First-principles data

rev-vdW-DF2 run on Al(N(CH3)2)2(acac) adsorbed on Al-terminated Ni2Al3(10-11), acac: acetylacetonate (remark: this method missed its lab check) finished: adsorption energy E_ads (negative = bound) = -3.55 eV, ΔEf (vs. Al(s), CH4(g), H2O(g), NH3(g), H2(g)) = 3.25 eV
DD-PBE0 on HSE06 geometries run on diamond cubic Si (Fd-3m), Au on Si's site next to Sb on Si's site, charge -1, spin 1/2, about Cs symmetry, nucleus: Si with 4 Si at 2.34 to 2.36 Å, 5.82 Å from the atom with the most spin, mean of 2 alike (remark: the isotropic part lacks core polarization) finished: ²⁹Si isotropic hyperfine coupling constant = -10.4 MHz, anisotropic part b of the silicon-29 hyperfine interaction (where A∥ = a + 2b) = -1.98 MHz